First-principles data

Compound	Symmetry	System	Functional	Remark	Result
rhombohedral barium metatitanate	-	cobalt interstitial defect	r2SCAN	this charge state isn't settled	shortest Co–O bond length, q = +4 1.78 Å; shortest Co–O bond length, q = +3 1.82 Å; shortest Co–O bond length, q = +2 1.86 Å; shortest Co–O bond length, q = +1 1.91 Å; shortest Co–O bond length, q = 0 1.93 Å; shortest Co–O bond length, q = -1 1.86 Å
rhombohedral lanthanum aluminium oxide	R-3c, no. 167	cobalt interstitial defect	DD-RSH-CAM	this charge state isn't settled	shortest Co–O bond length, q = +5 1.77 Å; shortest Co–O bond length, q = +3 1.78 Å; shortest Co–O bond length, q = +2 1.81 Å; shortest Co–O bond length, q = +1 1.91 Å; shortest Co–O bond length, q = 0 2.03 Å; shortest Co–O bond length, q = -1 2.04 Å
HfZrO4	P21	interstitial Co, an ordered alloy	HSE06	this charge state isn't settled	shortest Co–O bond length, q = +5 1.80 Å; shortest Co–O bond length, q = +4 1.82 Å; shortest Co–O bond length, q = +3 1.84 Å; shortest Co–O bond length, q = +2 1.90 Å; shortest Co–O bond length, q = +1 1.94 Å; shortest Co–O bond length, q = 0 1.93 Å
lead zirconate titanate 50/50 (Pb2ZrTiO6)	R3m, no. 160	cobalt interstitial defect	HSE06	-	shortest Co–O bond length, q = +5 1.79 Å; shortest Co–O bond length, q = +3 1.85 Å; shortest Co–O bond length, q = +2 2.00 Å; shortest Co–O bond length, q = +1 2.08 Å; shortest Co–O bond length, q = 0 2.09 Å; shortest Co–O bond length, q = -1 2.11 Å